Simulation summary

magnesium-doped HfO2, monoclinic P21/c polymorph, 6.25% cation-site substitution, 3.12% of O sites vacant as compensation, epitaxially strained to the (111) plane of the polar phase at -2% biaxial strain, in its own lowest-energy orientation, single Hf30Mg2O62 SQS
functional: r²SCAN+rVV10
remark: the monoclinic phase is strongly distorted
density: 9.810 g/cm^3
effective infrared-active mode frequency: 309 cm-1

wurtzite Al0.67Sc0.33N with Ca on 4.17% of the cation sites and Hf on 4.17% of the cation sites, stress-free, one quasi-random Al28Sc16Hf2Ca2N48 cell
functional: r²SCAN+rVV10
density: 3.747 g/cm^3
effective polar phonon frequency perpendicular to c: 593 cm-1
effective frequency of polar phonons polarised along c: 476 cm-1

amorphous InSnO_x with In/Sn = 9/1 (atomic ratio)
functional: r2SCAN
remark: a learned potential made the glass; this method missed its lab check
density: 6.94 g/cm³

ZrO2:Zn (Pca2₁, 3.12% cation-site substitution, 1.56% of O sites vacant for charge balance), (001) film, in-plane biaxial strain +2%, a single quasi-random Zr31ZnO63 configuration
functional: r²SCAN+rVV10
density: 5.803 g/cm^3
effective infrared-active mode frequency: 282 cm-1

Ta (Im-3m), randomly placed Hf atoms on Ta sites, 12.0 per 100 lattice sites
functional: PBEsol
density: 16.7 g/cm^3
volume change relative to the perfect crystal with the same number of lattice sites (uncertainty at least 0.5 percentage points): 2.3 %

Rh (Fm-3m, no. 225), In randomly substituted for Rh, concentration of 2.9 per 100 host sites
functional: PBEsol
density: 12.6 g/cm^3
volume change relative to the perfect crystal with the same number of lattice sites (uncertainty at least 0.5 percentage points): 1.2 %

solid C9H19BN2 (SMILES [BH3-]c1n(C(C)C)cc[n+]1C(C)C), molecular crystal, space group P21/c, 4 formula units per primitive cell
functional: rev-vdW-DF2
density: 1.039 g/cm^3
unit-cell length along the unique axis: 10.807 Å
lowest optical phonon frequency at q = 0: 22 cm-1

monoclinic (P21/c) Hf0.5Zr0.5O2 with Ti on 12.5% of the cation sites, clamped to the polar phase's (001) plane at -2% biaxial strain, in its own lowest orientation, one quasi-random Hf14Zr14Ti4O64 cell
functional: r²SCAN+rVV10
density: 7.846 g/cm^3
effective infrared-active mode frequency: 354 cm-1

monoclinic (P21/c) HfO2 with La on 12.5% of the cation sites, Si on 6.25% of the cation sites and compensating vacancies on 3.12% of the O sites, stress-free, one quasi-random Hf26La4Si2O62 cell
functional: r²SCAN+rVV10
remark: a more distorted form of the stress-free monoclinic phase is lower
density: 9.127 g/cm^3
effective infrared-active mode frequency: 324 cm-1

solid Cd2(C12H28NP2Se2)2(Me)2 (C12H28NP2Se2 has SMILES CC(C)P(=[Se])(N=P([Se-])(C(C)C)C(C)C)C(C)C), molecular solid, P-1, 1 f.u. per primitive cell
functional: rev-vdW-DF2
density: 1.830 g/cm^3
lowest optical phonon frequency at q = 0: 32 cm-1